First-principles data

Formula, Theory, Remark, Result
film of cubic MgCu₂ (100) on hexagonal Ti₂AlN (0001), r2SCAN+rVV10, -, interface separation energy 3.61 J m-2; minimum atom–atom distance between film and substrate 2.42 Å; junction contact potential -0.523 eV
film of hexagonal Sr (0001) on rhombohedral KLaO₂ (0001), r2SCAN+rVV10, this method failed a lab check: work of separation, interface separation energy 0.133 J m-2
Fm-3m Au(111) on Pnna GeAsSe(001), r2SCAN+rVV10, this method failed a lab check: work of separation, interface separation energy 0.622 J m-2
film of hexagonal LaCu₂ (101̄1) on rhombohedral Mo₃Te₄ (101̄1), r2SCAN+rVV10, -, interface separation energy 1.69 J m-2; minimum atom–atom distance between film and substrate 2.68 Å; junction contact potential -2.26 eV